First-principles data

r²SCAN gives GaLa$_{18}$Mn$_{8}$Sb$_{36}$ (C2) a density of 6.58 g/cm³, an energy above competing phases of 30 meV/atom, a cohesive energy of 3.95 eV/atom and a states at Fermi level of 0.27 per eV per atom.
r²SCAN predicts that the (510) surface plane of Hf$_{5}$N$_{2}$ (C2/c) (remark: on (510), O next to Hf, H to Hf and N) has a barrier to splitting adsorbed H2O in r2SCAN of 0.09 eV.
the study of adsorption in HSE06 (starting from r2SCAN's structures) predicts that the (10$\bar{1}$0) surface plane of Fe$_{4}$K$_{2}$O$_{7}$ (P$\bar{3}$1m) has an adsorption energy of H by HSE06 of 0.37 eV.
r2SCAN+rVV10 predicts that the (10-3) surface of ZrTiS6 (Pm) has a surface energy of 0.3 J/m².
r²SCAN predicts that C$_{3}$PbTi$_{4}$ (P6$_{3}$/mmc) has a calculated band gap of 0.0 eV.
r²SCAN predicts that the (201) surface plane of Cu$_{3}$Si$_{2}$Sr (C2/m) (slab: large) has an adsorption energy of O by r2SCAN of -1.72 eV.
GGA-PBEsol predicts that PbPt$_{5}$Si (P4/mmm) has a formation energy of -0.4 eV per atom.
r2SCAN+rVV10 predicts that the (11$\bar{2}$2) surface plane of BaBiPt (P$\bar{6}$m2) has a work function of 2.9 eV.
r2SCAN+rVV10 predicts that interstitial Te in Cd3Zn2TeSe4 (Imm2) has a binding energy of one added Te atom of -1.93 eV, a volume that one added Te atom takes up of 27.7 Å³ and a change of the cell's net moment with one Te atom added of 0.00 μB.
r²SCAN predicts that an interstitial P atom (P$_{\mathrm{i}}$) in C$_{5}$NbZr$_{5}$ (C2/m) has a binding energy of one added P atom of 1.72 eV, a volume that one added P atom takes up of 10.8 Å³ and a change of the cell's net moment with one P atom added of 0.00 μB.
r2SCAN+rVV10 gives Bi$_{2}$OY$_{2}$ (C2/m) a formation energy of -1.9 eV per atom.
r2SCAN+rVV10 gives As$_{32}$Cd$_{8}$Ge$_{8}$In$_{15}$Ru (I$\bar{4}$) a magnetic moment of 0.0 μB per atom.
r²SCAN gives interstitial O in GdZrCu4Si4 (P4/mmm) a binding energy of one added O atom of 1.81 eV, a volume that one added O atom takes up of 8.8 Å³ and a change of the cell's net moment with one O atom added of 0.00 μB.
r2SCAN+U gives Ba2CuScO4 (P4/mmm) a density of 5.46 g/cm³ and an energy above competing phases of -38 meV/atom.
r²SCAN gives CoIn8V7O32 (Fmm2) a formation energy of -2.1 eV per atom.
r2SCAN+rVV10 predicts that AgNaTe (F$\bar{4}$3m) (NSP calculation) has a density of 5.72 g/cm³ and a cohesive energy of 2.85 eV/atom.
r2SCAN+rVV10 gives Cs$_{2}$MgTe$_{2}$ (Ibam) a volume of 44 Å³ per atom.
r²SCAN predicts that BaTh31 (Pm-3m) has a formation energy of 0.0 eV per atom.
r²SCAN gives Ga16RhSn7O32 (Cm) a density of 5.15 g/cm³, an energy above competing phases of 149 meV/atom and a cohesive energy of 4.70 eV/atom.
r²SCAN gives the (11$\bar{2}$1) surface plane of Au$_{2}$Ca$_{3}$Cd$_{3}$ (P$\bar{6}$2m) (remark: on the Cd side of (11−21), C next to Ca, H to Ca and Cd) a barrier to splitting adsorbed CH4 in r2SCAN of 1.41 eV, a barrier to splitting gaseous CH4 in r2SCAN of 1.266 eV, an energy of CH4's fragments side by side in r2SCAN of 0.37 eV and a transition-state energy for splitting CH4 in r2SCAN of 1.27 eV.
r2SCAN, harmonic predicts that IrSnZr (P$\bar{6}$2m) has a lowest optical phonon at Γ (negative if imaginary) by r2SCAN of 69 cm⁻¹, a highest phonon at Γ without the LO shift by r2SCAN of 215 cm⁻¹, a lowest phonon among the waves that double the cell (negative if imaginary) by r2SCAN of -82 cm⁻¹, a most imaginary phonon (negative, or 0 if there is none) by r2SCAN of -82 cm⁻¹ and a top of the phonon spectrum by r2SCAN of 240 cm⁻¹.
r2SCAN+U+rVV10 predicts that the (001) surface plane of AgCuF$_{3}$ (P2$_{1}$/c) has a surface energy of 0.6 J/m².
a hydrogen-like model (on r2SCAN's band mass) predicts that a Sn atom occupying an In lattice site (Sn$_{\mathrm{In}}$) in Al$_{2}$InN$_{3}$ (Cmc2$_{1}$) (remark: a hydrogen-like estimate) has a defect's donor level by HSE06, below the conduction-band bottom of 0.04 eV and a defect's deepest level by HSE06, from the nearer band edge of 0.04 eV.
r2SCAN+rVV10 predicts that Sc5Se2 (C2/c) has an elongation of the equilibrium shape of 1.1, a flatness of the equilibrium shape of 1.033, a share of the equilibrium shape on its main form of face of 14 %, a mean surface energy of the equilibrium shape of 1.21 J/m², a formation energy of a 5 nm particle of -0.785 eV per atom and a sphericity of the equilibrium shape of 0.96.
RPBE gives the (0001) surface plane of Fe$_{7}$W$_{6}$ (R$\bar{3}$m) an adsorption energy of H by RPBE of -0.774 eV.
r²SCAN predicts that Ca$_{12}$IrO$_{32}$V$_{7}$ (P1) has a density of 3.85 g/cm³, an energy above competing phases of 21 meV/atom and a cohesive energy of 5.92 eV/atom.
the study of a defect (r2SCAN+rVV10, against HSE06's band edges) gives interstitial C in β-SnS (Cmcm) a defect's formation energy in mid-gap, under the growth that favours it of 3.32 eV and an interstitial's formation energy in mid-gap, from its element of 3.32 eV.
r²SCAN predicts that an interstitial H atom (H$_{\mathrm{i}}$) in gadolinium gallium garnet (Ia$\bar{3}$d) has a volume that one added H atom takes up of 7.6 Å³ and a change of the cell's net moment with one H atom added of 0.03 μB.
r²SCAN gives PtAg2S (Cmcm) a magnetic moment of 0.0 μB per atom.
the study of doping limits (r2SCAN, against HSE06's band edges) predicts that HoPO4 (I41/amd) has a n-type doping limit below the conduction-band bottom of 1.86 eV and a p-type doping limit above the valence-band top of 0.57 eV.
r2SCAN+D4 gives AsTe2 (C2/m) a magnetic moment of 0.0 μB per atom.
r2SCAN+U gives Ni3O(OH)4 (C2/m) (remark: the magnetic order is undecided) a largest atomic moment of 1.70 μB, a magnetisation of 0.00 T and a lead of parallel spins over the best other order of -31 meV per magnetic atom.